DFT results

When IrPtSi2 (P4/mmm) is calculated with DFT-PBEsol, the formation energy is -0.30 eV per atom. We ran DFT-PBE on InAl2NAs2 (I-4m2) and found that its formation energy is -0.31 eV per atom. When Pb3Se2Te (P-3m1) is calculated with AM05 (remark: doubtful: it includes the strain energy of another functional's geometry), the formation energy is -0.51 eV per atom. When Ag2CuRu (P3m1) is calculated with revPBE (remark: doubtful: it includes the strain energy of another functional's geometry), the formation energy is 0.35 eV per atom. We ran DFT-PBE on WC-type MoC and found that its formation energy is -0.20 eV per atom. As measured, MoC (P-6m2) has a formation enthalpy of -8.4 kJ/mol (simple hexagonal, 298 K). We ran SevenNet-l3i5 (machine-learned potential) on ZrCd2Al (Fm-3m) and found that its formation energy is -0.01 eV per atom. When NaN3 (R-3m) is calculated with MACE-MPA-0+D3(BJ) (machine-learned potential), the formation energy is -0.27 eV per atom. In the lab, it shows a formation enthalpy of 21.7 kJ/mol (298.15 K). We ran DFT-PBEsol on InAl3As4 (P-43m) and found that its formation energy is -0.37 eV per atom. We ran DFT-PBE on LuCdGe (P63mc) (remark: doubtful: it includes the strain energy of another functional's geometry) and found that its formation energy is -0.32 eV per atom. We ran DFT (LDA) on GaBP2 (R3m) and found that its formation energy is -0.18 eV per atom. We ran vdW-DF-cx on full-Heusler LuNi2Sn and found that its formation energy is -0.51 eV per atom. When NaLi2Sb (Fm-3m) is calculated with DFT-PBEsol, the formation energy is -0.59 eV per atom. We ran DFT (LDA) on Al2AsSb (P-4m2) and found that its formation energy is -0.28 eV per atom. When TaMoCS (P3m1) is calculated with RPBE (remark: doubtful: it includes the strain energy of another functional's geometry), the formation energy is -0.31 eV per atom. When YTi3N4 (Pm-3m) is calculated with WC, the formation energy is -1.93 eV per atom. We ran DFT-PBE on BaAlSi (P-6m2) and found that its formation energy is -0.39 eV per atom. We ran DFT-PBEsol on kotulskite (PdTe) (P63/mmc) and found that its formation energy is -0.38 eV per atom. Experiment gives it a formation enthalpy of -39 kJ/mol (298 K). We ran rVV10 on Li2CuGe (F-43m) and found that its formation energy is -0.30 eV per atom. We ran DFT-r2SCAN on ScAuSn (P63/mmc) and found that its formation energy is -0.62 eV per atom. We ran DFT-PBEsol on PbGeSeTe (R3m) and found that its formation energy is -0.29 eV per atom. We ran DFT-PBE on Zr2CN (P-6m2) (remark: doubtful: it includes the strain energy of another functional's geometry) and found that its formation energy is -1.22 eV per atom. When PbSnSSe (R3m) is calculated with DFT-PBEsol, the formation energy is -0.49 eV per atom. We ran PET-OMat-S+D3(BJ) (machine-learned potential) on half-Heusler TaFeSb and found that its formation energy is -0.33 eV per atom. We ran BLYP on Hf2CN (R3m) and found that its formation energy is -1.14 eV per atom.